Calculated properties

At the LDA on r²SCAN+rVV10 geometries level, a free-standing (-111) film of 6 cation layers cut from monoclinic (P21/c) HfO2 (bare, doped with 2 Nd for Hf and 1 O vacancy per 44 Å² cell, dopants in the outermost cation layer) (remark: the same calculation in r2SCAN+rVV10 missed its lab check) shows a segregation energy from the film's middle (negative if favorable) of -1.407 eV per Nd.